DFT results

Q: What does MACE-MPA-0 (machine-learned potential) give for neutral Si on the Sb site (Si_Sb) (site 1 of 2) in tetragonal La8SiSb5 (I-4) (28-atom cell, from the pure elements)?
A: The defect formation energy is 1.16 eV.

Task: estimate the DFT-PBEsol result for neutral interstitial C (C_i) in triclinic Ti2Hf5C7 (P-1) (42-atom cell, from the pure elements).
Answer: defect formation energy 2.31 eV

Task: estimate the DFT-r2SCAN result for a neutral Sb vacancy defect (Vac_Sb) (site 1 of 2) in orthorhombic ordered AlAs0.2Sb0.8 (Imm2) (50-atom cell, from the pure elements).
Answer: defect formation energy 3.87 eV

Task: estimate the DFT (LDA) result for a neutral In vacancy (10-fold site) in AgIn3 (Pm-3m) (24-atom cell, In-rich) (remark: doubtful: it includes the strain energy of another functional's geometry).
Answer: defect formation energy 0.68 eV